First-principles data

* W₄CrFePtCu (P4/nmm): PET-OMat, harmonic, on a structure that the potential relaxed and DFT didn't frequency of the softest zone-centre optic mode with a machine-learning interatomic potential (negative when imaginary) 18 1/cm, maximum phonon frequency at Γ from a machine-learned interatomic potential (no NAC) 246 1/cm, minimum phonon frequency over cell-doubling q-points with a machine-learned interatomic potential (negative values denote imaginary frequencies) -65 1/cm, wavenumber of the largest imaginary mode from a machine-learned force field (written as negative, 0 if absent) -65 1/cm, upper limit of the phonon spectrum predicted by an ML potential 259 1/cm
* Cd3Cr8GeS16 (P-4m2), (001) surface: r2SCAN meta-GGA (remark: may be polar) E_surf 0.7 J m⁻²
* gamma-P₃N₅ (Imm2), (001) slab: r2SCAN meta-GGA (remark: may be polar) E_surf 1.8 J m⁻²
* Sr₈CoBi₃N₃ (P4/mmm), (102) slab: r2SCAN+rVV10 E_surf 0.9 J m⁻²
* Mg₃Au₂Al₅ (C2/c): r2SCAN meta-GGA total magnetic moment per atom 0.0 Bohr magnetons per atom
* GeS4 (I-4c2): r2SCAN+rVV10 E_f -0.1 eV atom⁻¹
* NaCoO₂ (Pna2₁): HSE06 hybrid DFT E_f -1.5 eV atom⁻¹
* LiCu5Al6Te12 (C2): HSE06 hybrid DFT theoretical bandgap energy 2.3 eV
* FePdSnGeS₄ (P1): r2SCAN+rVV10 volume per atom 20 Å³ per atom
* Bi₂Ni₂O₅ (P2₁2₁2): r2SCAN+U+rVV10 density 8.89 g/cm^3, energy relative to competing phases 119 meV per atom
* KAlBi (Immm): r2SCAN meta-GGA volume per atom 37 Å³ per atom
* U₂Co₂Al (P4/mbm): r2SCAN meta-GGA bulk elastic modulus 109 GPa
* Ti₂W₈Mn₅ (P4₂/mnm), (110) slab: r2SCAN meta-GGA E_surf 2.7 J m⁻²
* LaGa₃O₆ (Pna2₁): r2SCAN meta-GGA volume per atom 12 Å³ per atom
* Mo3Fe (Pm-3n): r2SCAN meta-GGA total magnetic moment per atom 0.0 Bohr magnetons per atom
* ScNi₃H (Pm-3m): r2SCAN meta-GGA volume per atom 10 Å³ per atom